DFT results

tetragonal TaRuCu<sub>2</sub> (I4/mmm), Mo on the Ru site, 1 in 9 / HSE06 hybrid DFT (remark: doubtful: it includes the strain energy of another functional's geometry) / substitution energy: 1.72 eV
A15 Nb<sub>3</sub>Ir, Co on the Nb site, 1 in 24 / rev-vdW-DF2 (remark: doubtful: it includes the strain energy of another functional's geometry) / substitution energy: 0.93 eV
rhombohedral BaBiO3 (R-3), Au substituting for Bi (site 2 of 2), 1 in 6 / r2SCAN meta-GGA / substitution energy: 3.24 eV
monoclinic KAuS<sub>3</sub> (C2/c), Sr on the K site, 1 in 6 / optB88-vdW (remark: doubtful: it includes the strain energy of another functional's geometry) / substitution energy: -0.50 eV
trigonal SrLaIr<sub>2</sub>Ga<sub>2</sub> (P-3m1), Pt on the Ir site, 1 in 8 / HSE06 hybrid DFT / substitution energy: -1.02 eV
B2 CoGa (Pm-3m), Ta on the Co site, 1 in 16 / DFT (PBEsol) / substitution energy: 1.93 eV
trigonal Ti<sub>6</sub>CO<sub>2</sub> (P-31m), N on the O site, 1 in 6 / DFT-LDA (remark: doubtful: it includes the strain energy of another functional's geometry) / substitution energy: 1.78 eV
tetragonal Ti<sub>4</sub>Pt<sub>3</sub>NiGe<sub>4</sub> (P-4m2), As on the Ge site (4-fold site), 1 in 16 / DFT (PBEsol) / substitution energy: 0.51 eV
trigonal SiSb<sub>4</sub>Te<sub>7</sub> (P-3m1), P on the Si site, 1 in 4 / r2SCAN meta-GGA (remark: doubtful: it includes the strain energy of another functional's geometry) / substitution energy: 0.69 eV
chalcopyrite AgGaS2 (I-42d), W substituting for Ga, 1 in 10 / HSE06 hybrid DFT / substitution energy: 3.13 eV
tetragonal BaPdRhGe<sub>2</sub> (I-4m2), In on the Pd site, 1 in 5 / PET-MAD-S 1.6 (machine-learned potential) (remark: doubtful: it relaxed to a cell whose proportions differ from the given one's by over 8%) / substitution energy: 1.47 eV
monoclinic La<sub>3</sub>Ru<sub>2</sub>Zn<sub>9</sub> (C2/m), Ca on the La site (17-fold site), 1 in 6 / DFT (PBEsol) / substitution energy: 0.59 eV
super-Cmcm indium antimonide, Se on the In site (site 1 of 2), 1 in 12 / r2SCAN meta-GGA (remark: doubtful: it includes the strain energy of another functional's geometry) / substitution energy: -0.18 eV
trigonal Ba<sub>3</sub>CaGe<sub>2</sub>O<sub>8</sub> (P-3m1), H on the O site (2-fold site), 1 in 16 / PBEsol+D3 (remark: doubtful: it includes the strain energy of another functional's geometry) / substitution energy: 5.13 eV
orthorhombic Zn<sub>3</sub>Ga<sub>2</sub>Ge<sub>3</sub>N<sub>8</sub> (Cmm2), Bi on the Ge site (site 2 of 2), 1 in 6 / HSE06 hybrid DFT / substitution energy: 4.58 eV
tetragonal K<sub>2</sub>CaMgAs<sub>2</sub> (P-4m2), Se on the As site, 1 in 8 / DFT (PBEsol) / substitution energy: -0.43 eV